At the SevenNet-l3i5 (machine-learned potential) level, Ca2Bi2SbPO8 [Cm] shows a formation energy from the elements of -1.7 eV per atom.
At the DFT (LDA) level, HfZrTaS6 [Cm] (remark: doubtful: it includes the strain energy of another functional's geometry) shows a formation energy from the elements of -1.6 eV per atom.
At the SG4 level, hafnium tin germanide (Hf6Sn2Ge) [P-62m] (remark: doubtful: it includes the strain energy of another functional's geometry) shows a formation energy from the elements of -0.6 eV per atom.
At the DFT (r2SCAN) level, nickel indium telluride (NiIn2Te4) [I-4] shows a mean density of states in a window of roughly ±0.4 eV centred on EF of 0.743 states/eV per atom.
According to PET-OMAD-S (machine-learned potential), Au-site Hg (Hg(Au)) in lanthanum gold gallium germanide (La3AuGa3Ge2) [P31m] (1-in-6 replacement) has a substitution energy of 0.9 eV.
According to DFT (LDA), intermetallic Mg2Ag3In(010) surface [Cmmm] (film 20.8 angstroms in thickness) has a mean density of states in a window of roughly ±0.2 eV centred on EF of 0.293 states/eV per atom.
At the hybrid DFT (HSE06) level, Ca-site Ta (Ta(Ca)) in CaV2O6 (calcium metavanadate) [C2/m] (25% Ta doping) shows a net spin magnetisation per cell of 3 μ_B.
At the DFT (r2SCAN) level, Ta-site Au (Au(Ta)) in α-tantalum hemicarbide [P-3m1] (1-in-18 replacement) shows a lattice parameter a of 3.112 Å, a lattice constant c of 4.951 Å, an average distance from the impurity site to the 3 nearest atoms of 2.460 Å and a relative variation of the volume per atom of 0.293 %.